Computed values

According to harmonic transition-state theory on rev-vdW-DF2, the elementary step Mo(cyclo[CCHCHCHCH])(CO)2(NO)(ads) → Mo(CO)2(NO)(ads) + cyclo[CCHCHCHCH](ads) on the Mo(321) surface (remark: this method missed its lab check on barriers) has a log10 of the reverse rate constant in s⁻¹ at 300 °C, per site at unit coverages of -2.6.

At the DD-PBE0 level, interstitial O in amorphous In-Ga-Zn-O with an In:Ga:Zn atomic ratio of 2:1:2 (site whose relaxed q = 0 state is a peroxy group, bonds in Å: first O to Zn 1.95 and In 2.14, second O to In 2.17 and 2.34) (remark: a learned potential made the glass; not checked against measurements, and a related check on crystals missed; a single hole may be bound too weakly; one site in one model) shows a (0/-) defect level below the bottom of the conduction band of 0.60 eV.

According to DD-r2SCAN, silver substituting for indium (Ag_In) in bixbyite In2O3 [Ia-3] (In site surrounded by 6 O atoms averaging 2.18 Å away, m_tot(q = +1) = 1 μB, m_tot(q = 0) = 0 μB, q = 0 not in its ground-state configuration) (remark: a lower electronic state was found; such values missed their lab check) has a full width at half maximum of the emission band at 0 K for electron capture at charge +1 of 0.49 eV.

At the optB88-vdW//rev-vdW-DF2 level, the reaction Al(CH3)3* → Al(CH3)2* + CH3* on Al-terminated γ-TiAl(110) precovered with 17.5 Al per nm² (slab cell with a surface area of 1.37 nm²) (remark: the same calculation in rev-vdW-DF2 missed its lab check on clean surfaces' barriers; an adsorbed state may be short-lived) shows an activation energy from the adsorbed reactant of 0.03 eV and an Ea of the reverse step, with the products adsorbed apart as the reference of 0.14 eV.

At the ωB97X-D3(BJ) level, the gas-phase protolysis Si(CH3)2(OCH3)2 + CH3OH → Si(CH3)(OCH3)3 + CH4 shows a r(Si–C) of the reacting bond in the first reactant of 1.86 angstrom, a Mayer bond index for the Si-C bond that reacts in the first reactant of 1.15, a Hirshfeld partial charge on the Si atom of the first reactant of 0.47 e, a length of the reacting H–O bond in the second reactant of 0.96 angstrom and a Mayer bond order of the reacting H-O bond in the second reactant of 0.98.

According to RPBE//r2SCAN+rVV10, the reaction Mg* + 2 Cl* + 2 H2O(g) → Mg vacancy + Mg(OH)2(g) + 2 HCl(g) at a top Mg atom (originally bonded to 5 Cl) on MgCl2(10-14) (1.56 nm² cell) (remark: r2SCAN+rVV10 missed its lab check on which materials etch) has a ΔE_rxn per atom removed (overall reaction) of 3.74 eV.

At the r2SCAN level, an O atom (bonded to 3 In and 1 Ga; 2.65 Å from the defect) at an O vacancy with one H 3.0 Å away (charge -1; as H on metal; the missing O was bonded to 1 In, 1 Ga and 1 Zn; the metals nearest to the vacant site are Zn at 1.6 Å, In at 2.0 Å, Ga at 2.5 Å, Zn at 3.1 Å and Zn at 3.5 Å) in amorphous InGaZnO4 quenched at 270 K/ps (remark: such values missed their lab check; a learned potential made the glass; it may ionize in a larger cell; metals trap two of the electrons, and in HSE06 such forms are almost never as stable as charge +1; includes a lasting rearrangement of the glass) shows a ¹⁷O quadrupolar coupling constant C_Q of -2.89 MHz and a ηQ of 0.46.

According to r2SCAN, the complex formed by hafnium substituting for aluminum and a vacant oxygen site (Hf_Al–Va_O) in theta-Al2O3 [C2/m] (ground-state configuration in each charge state) (remark: not checked against measurements) has a relaxation volume in charge state 0 of 6.5 Å³.

At the HSE06 level, the complex formed by beryllium substituting for aluminum and scandium substituting for aluminum (Be_Al–Sc_Al) in 2H-AlN (charge +1, spin 1, about C1 symmetry, nucleus: Al with 4 N at 1.87 to 1.89 Å, 1.89 Å from the atom with the most spin) (remark: the isotropic part lacks core polarization) shows an isotropic ²⁷Al HFCC of -13.7 MHz and an axial part b of the aluminum-27 hyperfine interaction (A∥ = A_iso + 2b) of 0.53 MHz.

At the PBEsol level, the band of the O-H stretch of weakly hydrogen-bonded OH bonded to Si (the higher in wavenumber of 2 such; 2 modes per cell) at the reacting site before the step O-H* + Si(nPr)Cl3 → O-Si(nPr)Cl2* + HCl on α-cristobalite SiO2(101) slab bearing 4.9 single silanols (≡Si-OH) per square nanometer of surface (1.6 nm² per periodic cell) (remark: not checked against measurements) shows an IR intensity per cell with the field normal to the surface of 3.4 km/mol.

At the HSE06 on r2SCAN geometries level, an O atom (bonded to 3 In at 2.05 to 2.13 Å) in amorphous In-Zn-O with In:Zn = 5:1 (pristine, quenched model 3) (remark: such values missed their lab check; a learned potential made the glass) shows a ¹⁷O quadrupolar coupling constant C_Q of 4.13 MHz.

At the r2SCAN level, an As3≡Ga• dangling bond near the Al2O3/In0.5Ga0.5As(110) interface (0.8 Å into the In0.5Ga0.5As from interface 2, the lower (110) face of In0.5Ga0.5As against Al2O3, total charge 0, reaction: Ga• + HF → Ga-F + H) (remark: one path at one site in one model; the released atom ends up bonded, not free; only H's modes are counted; not checked against measurements) shows a ZPE correction to Ea,fwd with ordinary hydrogen (protium) of -0.156 eV, a change in forward barrier height due to zero-point energy, deuterated of -0.110 eV, a zero-point correction to the reverse barrier with hydrogen of -0.089 eV, a ZPE(transition state) − ZPE(final state) for deuterium of -0.063 eV, a zero-point vibrational energy (ZPVE) correction to the energy of reaction, with H of -0.067 eV and a ΔE_ZPE (reaction, D) of -0.047 eV.

According to RPBE, MgF2 [P42/mnm] (rutile-type structure, in shear on (110) along [001], other stresses relaxed) (remark: not checked against measurements) has an engineering shear strain γ at the ideal shear strength of 23.4 %.

According to transition-state theory on r2SCAN+rVV10, the ligand transfer F* + CH3COOH → CH3COO* + HF, which hands CH3COO to a top Zr atom (originally bonded to 6 F) on (100) surface of β-ZrF4 (1.54 nm² slab cell) (remark: this method missed its lab check on barriers; a lower path may exist; the products lie above the transition state) has a log10 of the unimolecular rate constant in s⁻¹ at 150 °C, adsorbed state to transition state of 0.0, a log10 of the unimolecular rate constant in s⁻¹ at 250 °C, adsorbed state to transition state of 2.4 and a log10 of the unimolecular rate constant in s⁻¹ at 350 °C, adsorbed state to transition state of 4.1.

According to r2SCAN, TiSi2 [Cmcm] (C49 structure, axes a < c < b, uniaxial tension along [100], other stresses relaxed) has a true axial stress σt under 1% tensile strain of 2.44 GPa, a true axial stress σt under 2.5% tensile strain of 5.85 GPa, a true axial stress σt under 5% tensile strain of 11.0 GPa, a true axial stress σt under 7.5% tensile strain of 15.4 GPa, a true axial stress σt under 10% tensile strain of 19.0 GPa and a true axial stress σt under 12.5% tensile strain of 21.8 GPa.

At the rev-vdW-DF2 level, an ordered monolayer of the alkyne C12H5F17 (R-C≡CH → RCC* + ½ H2, R = 1H,1H,2H,2H-perfluorodecyl) on bare (111)-oriented silver surface (packing density 2.32 molecules/nm², 1 per supercell) (remark: this kind of calculation missed its lab check) shows an adlayer thickness from the outermost atom of the uncoated surface to that of the adsorbates, disregarding hydrogen of 10.7 angstrom.